Relaxed structures from a DFT study of N on O's site next to a vacancy of Zn in InGaZnO4 (P2/m)

They can include metastable forms and reference structures, such as a clean host or a free molecule. Learned potentials proposed many of the starting structures, and made any amorphous part.

A periodic cell (Ga24In24NO95Zn23, charge -1), relaxed in HSE06:
167
Lattice="-6.6269 -7.6318 8.5523 -6.6422 7.5823 -8.6074 -3.3892 -9.5682 -8.6349" pbc="T T T"
O -9.866 -1.903 -14.724
O -13.37 -5.828 -12.83
O -6.684 -5.789 -12.785
O -8.276 -2.955 -12.823
O -11.66 -2.934 -12.78
O -10.016 -5.779 -12.716
O -8.308 2.797 -12.678
In -9.985 -1.968 -11.892
In -11.679 -4.82 -11.753
In -8.363 -4.816 -11.715
In -6.69 -1.964 -11.674
In -8.35 0.887 -11.686
O -11.713 -6.73 -10.71
O -6.718 -3.876 -10.661
O -8.394 -1.042 -10.71
O -8.388 -6.709 -10.587
O -10.018 -3.848 -10.611
Zn -5.017 -6.756 -8.659
Zn -11.671 -6.716 -8.717
Ga -10.029 -3.864 -8.682
Zn -6.694 -3.859 -8.681
Zn -8.359 -1.006 -8.734
Ga -13.34 -9.616 -8.616
Ga -14.985 -6.745 -8.619
Ga -8.376 -6.723 -8.644
Ga -5.029 -1.006 -8.58
Ga -6.701 1.846 -8.578
O -13.368 -7.724 -8.504
O -6.777 -7.69 -8.445
O -8.429 -4.838 -8.435
O -10.081 -1.986 -8.398
O -6.722 3.716 -8.393
O -9.972 -7.646 -8.334
O -11.621 -4.773 -8.32
O -4.982 -4.764 -8.296
O -6.648 -1.909 -8.299
O -8.31 0.92 -8.287
O -13.296 -9.576 -6.454
O -6.692 -9.617 -6.497
O -14.936 -6.74 -6.467
O -8.386 -6.74 -6.467
O -8.362 4.733 -6.452
O -9.924 -9.535 -6.365
O -11.578 -6.667 -6.361
O -10.03 -3.888 -6.441
O -3.399 -3.873 -6.432
O -6.626 -3.814 -6.352
O -5.059 -1.026 -6.432
O -6.739 1.834 -6.429
Ga -14.928 -10.538 -6.3
Zn -4.895 -10.445 -6.3
Ga -3.31 -7.629 -6.259
O -4.983 -6.663 -6.311
O -13.223 -3.79 -6.287
O -11.68 -1.019 -6.313
O -8.274 -0.964 -6.323
O -9.96 1.874 -6.279
O -4.92 4.729 -6.264
Ga -8.303 -10.513 -6.205
Ga -9.979 -7.659 -6.165
Ga -5.009 -4.795 -6.161
Zn -11.635 -10.533 -6.09
Zn -13.278 -7.671 -6.06
Zn -6.673 -7.679 -6.12
Ga -11.625 -4.792 -6.14
Zn -8.335 -4.811 -6.073
Zn -9.98 -1.961 -6.076
Ga -6.668 -1.937 -6.144
Ga -8.334 0.912 -6.123
Zn -5.01 0.928 -6.064
Zn -6.661 3.795 -6.074
Zn -3.343 -1.937 -6.045
O -8.345 -10.52 -4.245
O -9.997 -7.672 -4.214
O -3.349 -7.582 -4.231
O -11.645 -4.822 -4.187
O -5.036 -4.783 -4.207
O -6.684 -1.952 -4.196
O -8.368 0.905 -4.173
O -10.006 -13.344 -4.111
O -11.619 -10.521 -4.098
O -13.266 -7.671 -4.081
O -6.671 -7.649 -4.12
O -8.302 -4.809 -4.08
O -9.93 -1.98 -4.067
O -13.303 -1.901 -4.079
O -3.352 -1.93 -4.061
O -5.01 0.955 -4.091
O -11.757 0.832 -3.884
In -6.659 -9.574 -3.165
In -11.679 -12.418 -3.095
In -8.343 -12.407 -3.119
In -9.983 -9.576 -3.1
In -11.644 -6.734 -3.074
In -8.321 -6.732 -3.099
In -5.009 -6.711 -3.142
In -13.315 -3.898 -3.07
In -9.965 -3.895 -3.067
In -6.669 -3.857 -3.065
In -3.375 -3.87 -3.088
In -8.313 -1.003 -3.057
In -5.041 -0.98 -3.092
In -6.666 1.887 -3.078
In -11.569 -1.099 -3.047
In -9.983 1.862 -3.014
In -3.357 1.888 -3.048
In -1.775 -1.024 -2.948
O -11.718 -14.347 -2.103
O -6.697 -11.469 -2.119
O -8.329 -8.646 -2.098
O -9.988 -5.806 -2.071
O -3.398 -5.772 -2.073
O -11.645 -2.96 -2.064
O -5.04 -2.901 -2.065
O -6.695 -0.028 -2.077
O -8.38 -14.313 -1.982
O -9.987 -11.477 -1.975
O -11.635 -8.638 -1.964
O -5.001 -8.616 -2.031
O -13.303 -5.805 -1.966
O -6.659 -5.772 -1.967
O -1.742 -3.026 -1.966
O -9.981 -0.069 -1.951
O -3.485 0.021 -1.985
O -8.314 -2.917 -1.939
O -0.786 -0.465 -1.192
Zn -6.665 -11.428 -0.135
Zn -8.305 -8.618 -0.114
Ga -5.021 -8.604 -0.124
Zn -9.961 -5.778 -0.086
Zn -3.364 -5.736 -0.099
Zn -11.647 -2.881 -0.065
Zn -4.975 -2.878 -0.082
Zn -6.616 -0.021 -0.086
Ga -9.994 -11.492 -0.029
Ga -6.667 -5.771 -0.034
Ga -8.324 -2.906 0.011
Ga -1.676 -2.841 -0.031
N -1.585 -0.916 -0.027
Ga -3.285 -0.018 -0.046
O -8.354 -12.418 0.17
O -10.027 -9.597 0.183
O -11.695 -6.75 0.194
O -5.072 -6.753 0.198
O -6.704 -3.899 0.207
O -8.316 -1.022 0.175
O -9.936 -15.125 0.336
O -6.588 -9.503 0.304
O -8.25 -6.691 0.316
O -9.912 -3.858 0.311
O -3.281 -3.82 0.338
O -4.918 -0.938 0.313
O -11.427 -1.036 0.381
O -8.339 -2.905 2.15
O -6.681 -5.772 2.229
O -8.235 -8.574 2.307
O -9.868 -5.746 2.309
O -4.919 -2.832 2.269
Ga -3.302 -3.8 2.449
Zn -8.298 -12.402 2.503
Ga -6.621 -9.511 2.531
Ga -8.263 -6.703 2.518
Ga -9.935 -3.847 2.452
Zn -6.629 -3.817 2.526
Zn -5.005 -6.693 2.629
O -8.241 -6.732 4.505
In -6.68 -5.627 5.564

A periodic cell (Ga24In24NO95Zn23, net moment 1 μB), relaxed in HSE06:
167
Lattice="-6.6269 -7.6318 8.5523 -6.6422 7.5823 -8.6074 -3.3892 -9.5682 -8.6349" pbc="T T T"
O -9.951 -1.951 -14.811
O -13.35 -5.808 -12.824
O -6.689 -5.784 -12.787
O -8.324 -2.936 -12.82
O -10.002 -0.048 -12.83
O -10.037 -5.768 -12.698
O -11.671 -2.938 -12.668
O -8.312 2.801 -12.672
In -9.985 -1.966 -11.78
In -11.681 -4.837 -11.664
In -8.369 -4.81 -11.721
In -6.699 -1.963 -11.684
In -8.354 0.881 -11.696
O -11.715 -6.753 -10.687
O -6.727 -3.872 -10.671
O -8.379 -1.03 -10.683
O -8.388 -6.707 -10.586
O -10.013 -3.857 -10.571
Ga -6.716 -9.527 -8.668
Zn -11.686 -6.733 -8.691
Zn -5.008 -6.734 -8.681
Zn -6.696 -3.858 -8.688
Zn -8.349 -1.003 -8.706
Ga -13.364 -9.625 -8.624
Ga -8.387 -6.711 -8.643
Ga -10.03 -3.87 -8.636
Ga -5.033 -1.011 -8.584
Ga -6.688 1.83 -8.583
Ga -8.283 4.674 -8.623
O -13.39 -7.735 -8.505
O -6.775 -7.664 -8.459
O -8.422 -4.838 -8.417
O -10.077 -1.985 -8.383
O -6.694 3.703 -8.404
O -9.971 -7.647 -8.326
O -11.63 -4.784 -8.312
O -4.989 -4.767 -8.305
O -6.645 -1.917 -8.294
O -8.303 0.928 -8.276
O -13.334 -9.591 -6.457
O -6.666 -9.623 -6.535
O -14.97 -6.767 -6.461
O -8.383 -6.752 -6.46
O -8.349 4.758 -6.489
O -9.922 -9.545 -6.371
O -11.59 -6.683 -6.363
O -10.036 -3.9 -6.45
O -3.405 -3.886 -6.437
O -5.065 -1.018 -6.433
O -6.729 1.843 -6.421
Ga -14.971 -10.542 -6.306
Ga -3.338 -7.664 -6.264
O -4.988 -6.671 -6.31
O -13.236 -3.802 -6.289
O -6.622 -3.817 -6.342
O -11.679 -1.024 -6.331
O -8.267 -0.96 -6.326
O -9.947 1.888 -6.277
O -4.925 4.732 -6.262
Ga -8.3 -10.507 -6.194
Ga -9.982 -7.665 -6.164
Ga -5.013 -4.802 -6.154
Zn -11.655 -10.529 -6.099
Zn -13.299 -7.684 -6.066
Zn -6.673 -7.673 -6.096
Ga -11.634 -4.805 -6.139
Zn -8.33 -4.817 -6.075
Zn -9.968 -1.967 -6.09
Ga -6.663 -1.939 -6.14
Zn -3.36 -1.948 -6.074
Ga -8.324 0.917 -6.118
Zn -5.005 0.927 -6.054
Zn -4.97 -10.487 -6.02
Zn -6.65 3.79 -6.05
O -8.323 -10.505 -4.241
O -9.999 -7.676 -4.216
O -11.645 -4.825 -4.191
O -5.034 -4.796 -4.2
O -6.68 -1.953 -4.19
O -8.36 0.906 -4.169
O -10 -13.305 -4.135
O -11.628 -10.514 -4.109
O -13.273 -7.671 -4.086
O -6.669 -7.673 -4.103
O -8.299 -4.814 -4.082
O -9.906 -1.994 -4.088
O -3.384 -1.953 -4.086
O -13.303 -1.893 -4.092
O -5 0.952 -4.077
O -11.744 0.834 -3.91
In -11.683 -12.408 -3.102
In -8.34 -12.397 -3.114
In -9.993 -9.574 -3.105
In -6.678 -9.564 -3.079
In -11.648 -6.739 -3.075
In -8.326 -6.731 -3.104
In -5.008 -6.719 -3.139
In -13.311 -3.902 -3.075
In -9.961 -3.902 -3.069
In -6.667 -3.86 -3.069
In -3.378 -3.876 -3.08
In -11.538 -1.104 -3.104
In -8.304 -1.005 -3.054
In -5.042 -0.983 -3.083
In -1.793 -1.034 -3.072
In -6.663 1.885 -3.071
In -9.981 1.859 -3.018
In -3.355 1.896 -3.046
O -11.7 -14.349 -2.128
O -6.715 -11.474 -2.076
O -8.353 -8.635 -2.079
O -9.99 -5.808 -2.073
O -3.394 -5.778 -2.071
O -11.645 -2.946 -2.084
O -5.036 -2.905 -2.06
O -6.687 -0.03 -2.068
O -8.387 -14.316 -2.001
O -9.99 -11.471 -1.979
O -11.641 -8.641 -1.967
O -5.01 -8.605 -1.979
O -13.306 -5.803 -1.97
O -6.66 -5.775 -1.965
O -1.733 -2.974 -1.973
O -9.985 -0.077 -1.964
O -3.434 0 -1.992
O -8.312 -2.919 -1.938
O -0.824 -0.491 -1.165
N -1.612 -0.933 -0.201
Zn -6.682 -11.444 -0.092
Zn -8.321 -8.614 -0.102
Ga -5.023 -8.598 -0.066
Zn -9.962 -5.78 -0.089
Zn -3.358 -5.741 -0.098
Zn -11.622 -2.885 -0.084
Zn -4.971 -2.876 -0.082
Zn -6.629 -0.021 -0.078
Ga -8.366 -14.346 -0.023
Ga -10.001 -11.499 -0.031
Ga -6.665 -5.763 -0.042
Ga -8.326 -2.904 0.009
O -8.372 -12.442 0.174
O -10.032 -9.603 0.192
O -11.69 -6.756 0.19
O -5.071 -6.737 0.226
O -6.699 -3.894 0.214
O -8.331 -1.018 0.176
O -9.954 -15.16 0.316
O -6.604 -9.504 0.327
O -8.244 -6.686 0.334
O -9.911 -3.86 0.307
O -3.263 -3.814 0.325
O -4.906 -0.928 0.301
O -11.465 -1.035 0.36
O -8.344 -2.901 2.14
O -8.247 -8.574 2.327
O -6.682 -5.76 2.254
O -9.872 -5.741 2.314
O -4.9 -2.822 2.254
Zn -8.316 -12.426 2.505
Ga -6.629 -9.517 2.497
Ga -8.265 -6.697 2.49
Ga -9.937 -3.843 2.452
Zn -6.627 -3.801 2.503
Ga -3.292 -3.795 2.464
Zn -4.999 -6.685 2.601
O -8.235 -6.739 4.501
In -6.667 -5.594 5.49

A periodic cell (Ga24In24NO95Zn23, charge +1, net moment 2 μB), relaxed in HSE06:
167
Lattice="-6.6269 -7.6318 8.5523 -6.6422 7.5823 -8.6074 -3.3892 -9.5682 -8.6349" pbc="T T T"
O -9.913 -1.962 -14.864
Ga -8.392 -2.908 -14.555
O -13.378 -5.81 -12.819
O -6.735 -5.755 -12.803
O -11.645 -2.924 -12.757
O -9.992 -0.068 -12.835
O -9.962 -5.758 -12.699
O -8.315 -2.948 -12.708
O -8.306 2.822 -12.641
In -11.676 -4.82 -11.755
In -10.028 -1.96 -11.728
In -8.351 0.876 -11.712
In -8.367 -4.836 -11.584
In -6.685 -1.945 -11.569
O -11.693 -6.727 -10.725
O -8.394 -1.019 -10.66
O -8.363 -6.749 -10.558
O -10.038 -3.856 -10.559
O -6.705 -3.882 -10.633
Ga -13.3 -9.537 -8.695
Zn -5.018 -6.753 -8.688
Zn -11.666 -6.693 -8.738
Zn -8.351 -1.004 -8.679
Ga -8.371 -6.743 -8.604
Ga -10.037 -3.877 -8.617
Zn -6.687 -3.87 -8.643
Ga -5.026 -0.998 -8.572
Ga -6.694 1.832 -8.589
O -13.381 -7.687 -8.502
O -6.759 -7.718 -8.458
O -8.425 -4.853 -8.449
O -10.089 -1.984 -8.382
O -6.748 3.714 -8.423
O -9.99 -7.645 -8.328
O -11.648 -4.775 -8.297
O -4.981 -4.788 -8.295
O -6.635 -1.916 -8.311
O -8.298 0.93 -8.264
O -13.499 -9.68 -6.664
O -14.975 -6.752 -6.462
O -8.398 -6.746 -6.485
O -10.036 -3.912 -6.463
O -6.771 -9.582 -6.441
O -9.989 -9.547 -6.378
O -11.617 -6.696 -6.356
O -3.397 -3.89 -6.444
O -6.618 -3.82 -6.352
O -5.06 -1.012 -6.443
O -6.697 1.845 -6.424
O -8.352 4.653 -6.404
O -4.928 4.851 -6.442
Ga -3.336 -7.661 -6.267
O -4.984 -6.679 -6.301
O -13.247 -3.803 -6.276
O -11.679 -1.04 -6.28
O -8.254 -0.965 -6.333
O -9.943 1.866 -6.27
Ga -8.356 -10.512 -6.187
Zn -5.006 -10.503 -6.236
Ga -10.001 -7.664 -6.174
Ga -5.002 -4.81 -6.155
Zn -11.713 -10.522 -6.118
Zn -13.323 -7.704 -6.104
Zn -6.683 -7.662 -6.092
Ga -11.648 -4.81 -6.148
Zn -8.329 -4.817 -6.067
Zn -9.961 -1.973 -6.108
Zn -3.361 -1.955 -6.086
Ga -6.652 -1.941 -6.134
Ga -8.306 0.92 -6.132
Zn -4.989 0.924 -6.037
Zn -6.646 3.784 -6.042
O -10.011 -13.281 -4.152
O -8.376 -10.52 -4.239
O -9.999 -7.671 -4.228
O -11.644 -4.821 -4.196
O -5.021 -4.791 -4.2
O -6.649 -1.956 -4.19
O -8.316 0.912 -4.186
O -11.691 -10.488 -4.133
O -13.284 -7.718 -4.119
O -6.67 -7.644 -4.102
O -8.286 -4.817 -4.083
O -9.867 -2.004 -4.103
O -3.397 -1.972 -4.094
O -13.302 -1.893 -4.076
O -4.95 0.932 -4.051
O -11.703 0.861 -3.945
In -6.68 -9.572 -3.174
In -5.005 -6.712 -3.151
In -11.507 -1.095 -3.191
In -11.692 -12.399 -3.125
In -8.348 -12.387 -3.097
In -10.008 -9.571 -3.124
In -11.65 -6.735 -3.113
In -8.323 -6.734 -3.095
In -13.297 -3.893 -3.052
In -9.945 -3.907 -3.078
In -6.653 -3.864 -3.068
In -3.37 -3.873 -3.053
In -1.8 -1.054 -3.123
In -8.266 -1.004 -3.081
In -5.013 -0.991 -3.051
In -9.956 1.877 -3.06
In -6.639 1.883 -3.079
In -3.326 1.888 -3.027
O -11.681 -14.351 -2.147
O -6.694 -11.454 -2.116
O -8.346 -8.649 -2.106
O -9.991 -5.811 -2.081
O -3.387 -5.784 -2.073
O -11.606 -2.948 -2.083
O -6.66 -0.03 -2.067
O -8.38 -14.313 -2.01
O -10.019 -11.461 -1.989
O -11.631 -8.621 -1.964
O -5.031 -8.607 -1.993
O -13.303 -5.809 -1.982
O -6.654 -5.772 -1.959
O -5.025 -2.908 -2.045
O -9.909 -0.052 -1.989
O -3.302 -0.041 -1.959
O -8.297 -2.914 -1.943
O -1.698 -2.866 -1.944
O -12.574 -0.429 -1.156
N -11.865 -0.793 -0.227
Zn -6.683 -11.431 -0.136
Zn -8.321 -8.623 -0.14
Ga -5.033 -8.606 -0.092
Zn -9.961 -5.791 -0.104
Zn -3.361 -5.761 -0.097
Zn -11.655 -3 -0.095
Zn -4.982 -2.882 -0.059
Zn -6.637 -0.012 -0.081
Ga -8.381 -14.311 -0.041
Ga -10.011 -11.495 -0.039
Ga -6.667 -5.771 -0.043
Ga -8.324 -2.91 -0.011
Ga -1.722 -2.869 0.02
Ga -3.319 -0.041 0.016
O -8.372 -12.422 0.14
O -10.029 -9.6 0.19
O -5.077 -6.755 0.235
O -11.688 -6.742 0.185
O -6.717 -3.901 0.219
O -8.368 -1.015 0.168
O -9.95 -15.157 0.312
O -6.609 -9.5 0.342
O -8.25 -6.697 0.335
O -9.927 -3.85 0.294
O -3.297 -3.849 0.322
O -1.817 -1.058 0.259
O -4.952 -0.935 0.302
O -8.362 -2.887 2.124
O -4.914 -2.828 2.247
O -6.687 -5.759 2.253
O -9.869 -5.719 2.315
O -8.253 -8.572 2.357
Ga -9.945 -3.822 2.449
Zn -8.314 -12.413 2.526
Ga -6.635 -9.522 2.477
Ga -8.266 -6.697 2.472
Zn -6.637 -3.797 2.488
Ga -3.316 -3.823 2.472
Zn -4.998 -6.694 2.576
O -8.209 -6.747 4.515
In -6.633 -5.572 5.444

A periodic cell (Ga24In24NO95Zn23, charge +3), relaxed in HSE06:
167
Lattice="-6.6269 -7.6318 8.5523 -6.6422 7.5823 -8.6074 -3.3892 -9.5682 -8.6349" pbc="T T T"
O -9.967 -1.908 -14.995
Ga -8.37 -2.905 -14.754
O -6.738 -5.761 -12.869
O -13.357 -5.776 -12.79
O -8.377 -2.916 -12.828
O -9.994 -0.062 -12.796
O -10.004 -5.794 -12.687
O -11.639 -2.89 -12.691
O -8.333 2.804 -12.632
In -11.651 -4.822 -11.698
In -8.405 -4.809 -11.684
In -10.018 -1.956 -11.657
In -6.721 -1.932 -11.722
In -8.342 0.9 -11.631
O -11.706 -6.748 -10.703
O -6.764 -3.842 -10.707
O -8.37 -1.025 -10.674
O -8.322 -6.715 -10.593
O -10.014 -3.855 -10.559
Zn -11.676 -6.736 -8.718
Zn -5.028 -6.705 -8.741
Zn -13.308 -3.87 -8.66
Zn -6.706 -3.851 -8.698
Zn -8.35 -1.01 -8.69
Ga -13.357 -9.625 -8.636
Ga -6.705 -9.587 -8.616
Ga -8.351 -6.725 -8.639
Ga -10.028 -3.868 -8.614
Ga -5.029 -1.033 -8.634
Ga -6.676 1.827 -8.583
Ga -8.327 4.687 -8.569
Zn -6.652 7.542 -8.599
O -13.414 -7.731 -8.509
O -6.722 -7.686 -8.496
O -8.412 -4.841 -8.437
O -4.991 -4.781 -8.419
O -10.079 -1.978 -8.395
O -6.704 3.708 -8.378
O -9.957 -7.648 -8.347
O -11.613 -4.805 -8.309
O -6.64 -1.923 -8.31
O -8.293 0.922 -8.276
O -15.063 -6.753 -6.563
O -13.402 -9.577 -6.503
O -6.733 -9.568 -6.484
O -8.358 -6.736 -6.494
O -10.042 -3.898 -6.456
O -3.398 -3.903 -6.506
O -5.026 -1.075 -6.474
O -9.888 -9.507 -6.358
O -11.602 -6.71 -6.388
O -4.939 -6.668 -6.389
O -13.268 -3.87 -6.376
O -6.588 -3.837 -6.362
O -11.708 -1.024 -6.435
O -6.689 1.813 -6.439
O -8.354 4.7 -6.419
O -8.256 -0.974 -6.319
O -9.898 1.911 -6.294
O -4.998 4.76 -6.325
Ga -8.301 -10.538 -6.154
Ga -9.961 -7.629 -6.185
Ga -11.638 -4.829 -6.172
Ga -6.647 -1.956 -6.162
Zn -5.046 -10.511 -6.071
Zn -11.64 -10.301 -6.14
Zn -6.661 -7.653 -6.091
Zn -13.346 -7.631 -6.101
Ga -3.358 -7.636 -6.095
Zn -8.322 -4.802 -6.11
Ga -4.99 -4.802 -6.133
Zn -9.982 -1.962 -6.095
Ga -8.298 0.911 -6.148
Zn -3.374 -2.008 -5.983
Zn -5.087 0.804 -5.982
Zn -6.708 3.746 -6.032
O -11.661 -10.565 -4.219
O -8.324 -10.528 -4.189
O -10.002 -7.658 -4.23
O -11.65 -4.846 -4.217
O -4.985 -4.798 -4.204
O -13.281 -2.009 -4.203
O -6.638 -1.94 -4.21
O -8.303 0.92 -4.196
O -13.302 -7.65 -4.126
O -6.642 -7.637 -4.106
O -8.297 -4.798 -4.118
O -9.959 -1.955 -4.104
O -3.344 -1.955 -4.016
O -11.601 0.868 -4.037
O -4.977 0.901 -4.015
In -9.982 -3.89 -3.155
In -8.303 -0.987 -3.157
In -11.774 -12.375 -3.117
In -9.988 -9.575 -3.144
In -6.653 -9.518 -3.07
In -11.643 -6.731 -3.074
In -8.339 -6.714 -3.145
In -5.002 -6.696 -3.11
In -13.291 -3.9 -3.068
In -6.641 -3.837 -3.148
In -11.597 -1.077 -3.055
In -9.936 1.856 -3.078
In -3.322 1.859 -3.053
In -8.208 -12.354 -3.003
In -3.356 -3.849 -2.968
In -4.995 -1.007 -2.97
In -1.68 -1.036 -3.039
In -6.64 1.865 -3.028
O -11.6 -14.303 -2.308
O -10.014 -11.583 -2.157
O -8.4 -14.293 -2.099
O -8.358 -8.598 -2.087
O -6.62 -11.413 -2.045
O -11.653 -8.677 -2.045
O -13.294 -5.799 -1.972
O -9.964 -5.764 -2.038
O -6.681 -5.752 -2.019
O -3.4 -5.783 -2.027
O -11.6 -2.988 -2.041
O -8.332 -2.898 -2.02
O -5.061 -2.931 -2.005
O -6.71 -0.067 -2.04
O -5.018 -8.544 -1.917
O -1.664 -2.905 -1.908
O -9.919 -0.082 -1.928
O -3.28 -0.011 -1.94
Ga -6.673 -5.701 -0.171
Ga -8.261 -2.914 -0.183
Ga -8.378 -14.336 -0.064
Ga -10.013 -11.514 -0.078
Zn -8.331 -8.622 -0.104
Zn -9.957 -5.782 -0.066
Zn -11.619 -2.929 -0.064
Zn -6.611 -0.023 -0.068
O -8.399 -12.457 0.018
O -10.042 -9.645 0.042
Ga -5.048 -8.573 0.023
Zn -3.36 -5.733 -0.046
O -9.966 -15.275 0.064
O -11.678 -6.783 0.117
Zn -5.02 -2.898 0.071
O -6.764 -3.897 0.216
O -1.723 -1.015 0.228
O -6.635 -9.509 0.324
O -5.15 -6.66 0.339
O -3.278 -3.817 0.308
O -11.547 -1.001 0.311
O -4.92 -0.926 0.269
O -8.338 -1.13 0.401
O -8.172 -6.632 0.479
O -9.751 -3.774 0.564
O -8.298 -8.636 2.261
O -10.017 -5.825 2.253
O -4.869 -2.792 2.259
Ga -6.648 -9.571 2.465
Ga -8.433 -6.793 2.466
O -6.686 -5.504 2.532
Ga -10.164 -3.987 2.467
Ga -3.332 -3.774 2.487
Zn -8.337 -12.421 2.565
Zn -4.882 -6.714 2.59
O -7.596 -3.737 3.233
N -6.711 -4.553 3.38
O -8.274 -6.726 4.369
In -6.589 -5.899 5.683
O -6.649 -7.78 6.554

A periodic cell (Ga24In24NO95Zn23, charge +2, net moment 1 μB), relaxed in HSE06:
167
Lattice="-6.6269 -7.6318 8.5523 -6.6422 7.5823 -8.6074 -3.3892 -9.5682 -8.6349" pbc="T T T"
O -9.961 -1.921 -14.984
Ga -8.366 -2.911 -14.755
O -13.361 -5.781 -12.79
O -6.822 -5.794 -12.844
O -8.373 -2.921 -12.828
O -9.987 -0.063 -12.82
O -10.015 -5.79 -12.686
O -11.646 -2.895 -12.695
O -8.325 2.812 -12.63
In -11.658 -4.824 -11.7
In -8.408 -4.814 -11.669
In -10.015 -1.952 -11.681
In -6.713 -1.946 -11.716
In -8.341 0.896 -11.649
O -11.718 -6.75 -10.702
O -6.728 -3.868 -10.731
O -8.368 -1.029 -10.682
O -8.353 -6.725 -10.574
O -10.017 -3.851 -10.562
Zn -5.028 -6.699 -8.778
Zn -11.682 -6.732 -8.718
Zn -6.691 -3.856 -8.73
Zn -8.345 -1.01 -8.696
Ga -13.357 -9.624 -8.633
Ga -6.708 -9.584 -8.602
Ga -8.358 -6.722 -8.627
Ga -10.026 -3.861 -8.615
Ga -5.024 -1.032 -8.631
Ga -6.67 1.827 -8.583
Ga -8.316 4.69 -8.564
O -13.419 -7.728 -8.515
O -6.725 -7.679 -8.485
O -8.407 -4.832 -8.443
O -4.985 -4.78 -8.38
O -10.075 -1.973 -8.4
O -6.692 3.708 -8.377
O -9.967 -7.644 -8.335
O -11.612 -4.801 -8.312
O -6.636 -1.928 -8.32
O -8.287 0.921 -8.281
O -15.041 -6.736 -6.551
O -13.399 -9.579 -6.512
O -6.726 -9.561 -6.484
O -8.364 -6.725 -6.494
O -10.042 -3.889 -6.459
O -3.386 -3.882 -6.501
O -5.023 -1.071 -6.478
O -9.885 -9.499 -6.351
O -11.605 -6.701 -6.383
O -4.948 -6.656 -6.36
O -13.265 -3.856 -6.379
O -6.59 -3.828 -6.355
O -11.71 -1.013 -6.449
O -6.684 1.81 -6.438
O -8.342 4.693 -6.422
O -8.253 -0.972 -6.322
O -9.903 1.911 -6.308
O -4.964 4.755 -6.334
Ga -8.299 -10.533 -6.154
Zn -11.63 -10.322 -6.151
Ga -9.965 -7.624 -6.178
Ga -11.639 -4.819 -6.171
Ga -6.643 -1.952 -6.161
Zn -5.04 -10.513 -6.077
Zn -13.344 -7.634 -6.096
Zn -6.659 -7.641 -6.094
Ga -3.353 -7.63 -6.149
Zn -8.319 -4.79 -6.106
Ga -4.983 -4.789 -6.149
Zn -9.991 -1.945 -6.093
Ga -8.303 0.915 -6.149
Zn -3.352 -1.982 -5.98
Zn -5.062 0.815 -5.982
Zn -6.682 3.747 -6.032
O -11.667 -10.54 -4.23
O -8.326 -10.532 -4.19
O -10.001 -7.652 -4.225
O -11.649 -4.84 -4.217
O -4.981 -4.787 -4.208
O -13.28 -2.003 -4.198
O -6.64 -1.938 -4.209
O -8.307 0.922 -4.198
O -13.295 -7.656 -4.122
O -6.65 -7.64 -4.106
O -8.298 -4.797 -4.113
O -9.962 -1.956 -4.103
O -11.563 0.841 -4.06
O -3.342 -1.957 -4.012
O -4.992 0.896 -4.012
In -11.756 -12.423 -3.233
In -9.982 -3.884 -3.15
In -8.307 -0.986 -3.159
In -9.993 -9.582 -3.145
In -6.658 -9.522 -3.069
In -11.642 -6.729 -3.07
In -8.336 -6.712 -3.13
In -4.996 -6.695 -3.134
In -13.287 -3.892 -3.065
In -6.636 -3.838 -3.142
In -9.95 1.85 -3.076
In -8.225 -12.367 -3.012
In -3.354 -3.846 -2.969
In -11.603 -1.061 -3.049
In -4.999 -1.009 -2.969
In -1.686 -1.026 -3.018
In -6.651 1.864 -3.033
In -3.342 1.85 -3.024
O -11.624 -14.31 -2.283
O -10.031 -11.594 -2.169
O -8.427 -14.31 -2.098
O -6.632 -11.423 -2.052
O -8.362 -8.605 -2.091
O -11.651 -8.674 -2.042
O -13.294 -5.797 -1.975
O -9.969 -5.757 -2.037
O -6.669 -5.75 -2.024
O -3.393 -5.787 -2.04
O -11.599 -2.978 -2.035
O -8.332 -2.893 -2.022
O -5.056 -2.928 -2.003
O -6.719 -0.067 -2.038
O -5.012 -8.546 -1.932
O -1.654 -2.898 -1.904
O -9.912 -0.084 -1.922
O -3.309 -0.024 -1.913
Ga -6.669 -5.695 -0.161
Ga -8.247 -2.911 -0.182
Ga -8.383 -14.334 -0.081
Ga -10.015 -11.511 -0.097
Zn -6.669 -11.449 -0.058
Zn -8.328 -8.608 -0.099
Zn -9.943 -5.785 -0.053
Zn -3.354 -5.733 -0.056
Zn -11.599 -2.931 -0.051
Zn -6.613 -0.016 -0.069
O -8.402 -12.455 0.007
O -10.039 -9.644 0.032
Ga -5.046 -8.57 0.012
O -11.675 -6.781 0.114
Zn -5.009 -2.893 0.085
O -9.972 -15.261 0.172
O -6.746 -3.886 0.186
O -1.715 -1.009 0.226
O -6.63 -9.51 0.302
O -5.137 -6.661 0.312
O -3.263 -3.818 0.289
O -11.553 -0.994 0.3
O -4.927 -0.915 0.278
O -8.171 -6.636 0.427
O -8.333 -1.125 0.4
O -9.733 -3.769 0.563
O -8.279 -8.609 2.249
O -9.989 -5.828 2.238
O -4.832 -2.773 2.236
Ga -6.645 -9.555 2.468
Ga -8.359 -6.745 2.489
O -6.762 -5.59 2.529
Ga -10.108 -3.993 2.484
Ga -3.326 -3.78 2.489
Zn -8.335 -12.41 2.566
Zn -4.949 -6.665 2.556
O -7.628 -3.721 3.366
N -6.752 -4.654 3.545
O -8.364 -6.782 4.412
In -6.62 -5.861 5.527
O -6.648 -7.717 6.534
Zn -6.634 -7.654 8.53
